Calculated properties

Within HSE06, rhombohedral Hf<sub>2</sub>GaAl<sub>3</sub> (R-3m, No. 166) is found to have a volume of 17.0 Å³ per atom. Within rev-vdW-DF2, Ga2IBr (C2/m) (-2.4% biaxial strain in the (001) plane) is found to have a volume of 33.9 Å³ per atom.